crystal & space group & system & theory & remark & result \\
\hline
the gas-phase dissociation V(NtBu)I3⁻ → VI3⁻ + NtBu & - & - & ωB97M-V//ωB97X-D3(BJ) & not checked against measurements; far from the other functionals; the double hybrid and the other functionals disagree & 0 K dissociation energy 3.42 eV \\
Mo(110), with half a layer of O in threefold hollows (2×1) & - & one impact of a neutral 50 eV Ar atom, incident at 75° from the normal, on a line that passes 1.77 Å from O 1.1 Å above the top and 0.94 Å from O 1.1 Å above the top, slab at 0 K, depths below the host's highest atom, negative above it & r²SCAN molecular dynamics & one trajectory, not a mean & kinetic energy of the substrate at t = 0.8 fs 0.00 eV; kinetic energy of the substrate at t = 5 fs 0.00 eV; kinetic energy of the substrate at t = 9.2 fs 0.00 eV; kinetic energy of the substrate at t = 13.4 fs 0.00 eV; kinetic energy of the substrate at t = 17.6 fs 0.00 eV; kinetic energy of the substrate at t = 21.7 fs 0.00 eV \\
Co at the Σ9 symmetric tilt GB in fcc Rh with boundary plane (221) and tilt axis [1-10] & - & on Rh sites, solute coverage 1.15 atoms/nm² & r²SCAN + Landauer transport & this method missed its lab check on pure metals' clean boundaries; what a magnetic solute adds depends strongly on the functional; may not be converged & ΔRA relative to the clean boundary 0.011 fΩ m²; resistance-area product 0.415 fΩ m²; average probability of electron reflection 48.4 %; Landauer conductance per unit area 1.165 ×10¹⁵ S/m² \\
amorphous Ga2O3 (a-Ga2O3) & - & Ga atom (bonded to 5 O; 3.67 Å from the defect) at an O vacancy (charge 0; the missing O was bonded to 2 Ga; nearest metals Ga at 1.4 Å, Ga at 1.6 Å, Ga at 2.7 Å, Ga at 3.6 Å and Ga at 3.6 Å) & r²SCAN & such values missed their lab check; a learned potential made the glass & ⁷¹Ga C_Q 13.5 MHz; quadrupole asymmetry parameter η 0.16 \\
gaseous RhHCl2 & - & name: dichlorohydridorhodium & G0W0@ωB97X-D3(BJ)//ωB97X-D3(BJ) & not checked against measurements; a ground state's spin is unsure & vertical ionization energy from occupied level 1 (counted from the HOMO, degenerate levels as one) 10.1 eV; vertical ionization energy from occupied level 2 (counted from the HOMO, degenerate levels as one) 10.7 eV; vertical ionization energy from occupied level 3 (counted from the HOMO, degenerate levels as one) 11.2 eV; vertical ionization energy from occupied level 4 (counted from the HOMO, degenerate levels as one) 11.3 eV; vertical ionization energy from occupied level 5 (counted from the HOMO, degenerate levels as one) 11.6 eV; vertical ionization energy from occupied level 6 (counted from the HOMO, degenerate levels as one) 12.3 eV \\
bare Cu(111) & - & O atom (in ClO2W; bonded to W, and to Cu of the surface; one of 2 alike) of reacted WO2Cl2 (split into ClO2W (on Cu) and Cl (on Cu)), coverage 1.14 per nm² & r²SCAN on r²SCAN+rVV10 geometries & other products may be lower & Bader effective charge of oxygen in the ground state -0.93 e; Q_Bader of O (final state, incl. core-hole charge) -0.65 e; change in adsorbate Bader electron population from the ground state to the core-hole state (overestimates electron transfer) 0.85 \\
monoclinic HfO2 & P21/c & Rh on Hf's site, charge +1, spin 1, about C1 symmetry, nucleus: O with 1 Rh at 1.84 Å and 2 Hf at 2.31 to 2.33 Å, 1.84 Å from the atom with the most spin & r²SCAN on HSE06 geometries & the sign means little, as η is near 1 & e²qQ/h for ¹⁷O 3.25 MHz \\
ordered AlSb0.125As0.875 & F-43m, #216 & Mo_Al, ordered alloy, 16e, first shell of 3 As and 1 Sb at 2.49 Å on average, atoms exchanged with elemental reservoirs & rev-vdW-DF2 with HSE06 band edges & not checked against measurements & formation energy ΔE_f with the Fermi level at the center of the bandgap 3.18 eV; favored charge state for the Fermi level at the gap center 1 e \\
sapphire (aluminium oxide) & - & P_i, charge state -1, free-carrier scattering neglected, directionally averaged & HSE06 (partly with r²SCAN force constants) + T-matrix and Boltzmann transport & the same calculation in r2SCAN missed its lab check on dopants that give free carriers; the defect's scattering is probably a little low & number density of defects degrading the 300 K lattice thermal conductivity by 10% 1.3e+19 cm^-3; number density of defects degrading the 300 K lattice thermal conductivity by 50% 2e+20 cm^-3 \\
the aqueous cleavage of the Ge-Si bond of GeH(SiH3)2-SiH3 (a cluster model of SiGe) by OH⁻ with N(CH3)4⁺ & - & 3 further explicit waters, etchant at 1 mol/L, its parts already together, direct path with no adduct & ωB97M-V/SMD//B3LYP-D4 & this method missed its lab check; the change with temperature is unreliable; ωB97M-V's barriers for Ge and SiGe are far above those from measured etch rates & Gibbs energy of activation at 80 °C taken as the largest increase from the reactants or any preceding minimum 129.6 kJ mol⁻¹; log10 of the Eyring rate constant per bond (s⁻¹) at 80 °C and 1 M preassociated etchant -6.3 \\
TaSi2 & P6222 & Ca migration by the vacancy mechanism, on Si's site, paired with a vacancy of Si, rich limits set by the pure elements or spontaneous vacancies, ignoring other compounds & PBEsol on r²SCAN geometries & the same calculation in r2SCAN missed its lab check; diffusion in real samples may be far faster & E_a for diffusion, equilibrium c_v, Ta-rich 2.07 eV; E_a for diffusion, equilibrium c_v, Si-rich 2.95 eV \\
Ge(100)-(2×1), with one OH and one H on each dimer, and every OH on the same side of the row & - & Al atom (in C4H10AlO; bonded to O and C, and to 2 O of the surface) of the adsorbed product of the step O-H* + AlMe2(OiPr) → O-AlMe(OiPr)* + CH4, coverage 0.78 per nm² & r²SCAN+rVV10 & the product may have lower forms & aluminum–oxygen bond length 1.73 Å; aluminum–carbon bond length 1.95 Å; shortest adsorbate–surface Al–O distance 1.75 Å; longest Al–O(surf) bond length 1.93 Å; height along the surface normal, measured from the adsorbate-free slab's topmost heavy atom 0.9 Å \\
C & Fd-3m & Co on C's site, charge -2, 3 unpaired electrons, no free-carrier scattering, 1e20 defects/cm³ & r²SCAN + T-matrix and Boltzmann transport & this method missed its lab check on dopants that give free carriers; leaves out scattering by the defect's spin or reorientation & average phonon-defect relaxation rate 1/τ at 4 THz, force-constant change only 0.20 ns⁻¹; average phonon-defect relaxation rate 1/τ at 6 THz, force-constant change only 1.0 ns⁻¹; average phonon-defect relaxation rate 1/τ at 8 THz, force-constant change only 3.6 ns⁻¹; average phonon-defect relaxation rate 1/τ at 12 THz, force-constant change only 33 ns⁻¹; average phonon-defect relaxation rate 1/τ at 16 THz, force-constant change only 210 ns⁻¹; average phonon-defect relaxation rate 1/τ at 24 THz, force-constant change only 100 ns⁻¹ \\
zinc-blende indium(III) phosphide & - & Si_In–Vac_In pair, charge -1, spin 1/2, about C1 symmetry, nucleus: P with 3 In at 2.51 to 2.53 Å, 3.95 Å from the atom with the most spin & r²SCAN on HSE06 geometries & - & Voronoi atomic spin population ρ 0.035 electrons \\
amorphous mixed oxide of indium, gallium and zinc in the atomic proportions 1:3:2 & - & Ga atom (bonded to 4 O at 1.81 to 1.90 Å), pristine structure from quench run 6 & r²SCAN with semicore states & such values missed their lab check; a learned potential made the glass & ⁷¹Ga C_Q 25.0 MHz \\
ordered Hf0.5Zr0.5O2 & Pc, #7 & Al_Hf–Al_Hf pair, polar orthorhombic phase, Hf and Zr in alternate (001) planes, charge -1, spin 1/2, about C1 symmetry, nucleus: Al with 5 O at 1.86 to 2.21 Å, part of the defect, 2.75 Å from the atom with the most spin & r²SCAN on HSE06 geometries & this charge is never the stable one; the isotropic part lacks core polarization & isotropic ²⁷Al HFCC -4.40 MHz; ²⁷Al dipolar hyperfine coupling b (A_∥ = a_iso + 2b) 0.53 MHz \\